Calculated properties

1. NbMn4Pt15 in P4/mmm, no. 123: r2SCAN+SOC local orbital moment on Nb for spin quantisation along the c axis 0.004 Bohr magnetons, m_orb(Nb) for M ∥ a 0.004 Bohr magnetons
2. Rb3PaPu2Te6 in C2/m, no. 12: r2SCAN+rVV10 μ_0M_s 0.30 T, spin polarization at the Fermi level 100 %